thermal ALD of Ru on Ru(0001) from Ru(C6H6)(chd), then HCOOH, doses: 10 Pa for 2 s then 100 Pa for 10 s, with 5 s purges, chd: 1,3-cyclohexadiene; a mean-field microkinetic model on RPBE//rev-vdW-DF2 (worse than guessing on published processes) (remark: this model missed its lab check; the model has no sink for the precursor's carbon, so any that stays limits growth; no growth of Ru; that may be false, as this functional puts deposition too far uphill); net Ru atom uptake per ALD cycle at 100 °C 0.00 atoms/nm²; net Ru atom uptake per ALD cycle at 200 °C 0.00 atoms/nm²; net Ru atom uptake per ALD cycle at 300 °C 0.00 atoms/nm²; net Ru atom uptake per ALD cycle at 400 °C 0.00 atoms/nm²
thermal ALD of RuSi on Ru/Si-terminated CsCl-type RuSi(110) from Ru(Me-amd)2(CO)2, then SiH3CH3, doses: 10 Pa for 2 s then 100 Pa for 10 s, with 5 s purges, Me-amd: N,N'-dimethylacetamidinate; a mean-field microkinetic model on rev-vdW-DF2 (worse than guessing on published processes) (remark: this model missed its lab check; growth from the precursor alone may be false; the model has no sink for the precursor's carbon, so any that stays limits growth; no growth of RuSi, with solid Si3N4 favoured; that may be false, as this functional puts deposition too far uphill); net Ru atom uptake per ALD cycle at 200 °C 0.00 atoms/nm²; net Si atom uptake per ALD cycle at 200 °C 0.00 atoms/nm²